formula & symmetry & case & functional & remark & result \\
\hline
2H-WS$_2$ & P6$_3$/mmc, hexagonal & W-site Hf (HfW) & HSE06 & - & highest stable charge 0.00 e; lowest stable charge -2 e \\
bixbyite In2O3 & Ia-3 & Nb on In's site, on the 24d site with 6 O neighbours at a mean 2.19 Å & HSE06 & a further charge may be stable & highest stable charge 2 e; lowest stable charge 0.00 e \\
2H-AlN & - & interstitial Si atom (Si$_{i}$) & DD-RSH-CAM & a lower state may be missing; the guest may have taken a host atom's site; this method missed its lab check & highest stable charge 4 e \\
wurtzite GaN & P63mc & interstitial Ni & DD-RSH-CAM & a lower state may be missing; a further charge may be stable; this method missed its lab check & highest stable charge 2 e; lowest stable charge 0.00 e \\
GeAsSe & Pnna, orthorhombic & interstitial Ru atom (Ru$_{i}$) & DD-RSH-CAM & a lower state may be missing; a charge may not be stable; a further charge may be stable; this method missed its lab check & highest stable charge 3 e; lowest stable charge -3 e \\
monoclinic As$_2$Se$_3$ & - & Se-site Sn (SnSe), on the 4e site with 2 As neighbours at a mean 2.41 Å & DD-RSH-CAM & a further charge may be stable & highest stable charge 2 e; lowest stable charge -2 e \\
ordered Ga$_{0.125}$Al$_{0.875}$N & Cm, monoclinic & interstitial Zn atom (Zn$_{i}$), an ordered alloy & r2SCAN with HSE06 band edges & a lower state may be missing & highest stable charge 2 e \\
HfZrO4 & P-1 & interstitial Ta, an ordered alloy & DD-RSH-CAM & a lower state may be missing; a further charge may be stable; this method missed its lab check & highest stable charge 5 e; lowest stable charge 0.00 e \\
alpha-Al$_2$O$_3$ & R-3c, rhombohedral & Al-site Ag (AgAl) & r2SCAN with HSE06 band edges & - & highest stable charge 2 e; lowest stable charge -2 e \\
macedonite (PbTiO$_3$) & - & O-site As (AsO), on the 1b site with 1 Ti neighbours at a mean 1.76 Å & DD-RSH-CAM & a further charge may be stable; this method missed its lab check & highest stable charge 5 e; lowest stable charge -1 e \\
cubic CaF$_2$ & - & Ca-site Sn (SnCa) & HSE06 & a further charge may be stable & highest stable charge 2 e; lowest stable charge -4 e \\
Ti_Mo–V_Te complex in free-standing monolayer 2H-MoTe$_2$ & - & - & dielectric-dependent range-separated hybrid r2SCAN & - & highest stable charge 1 e; lowest stable charge -2 e \\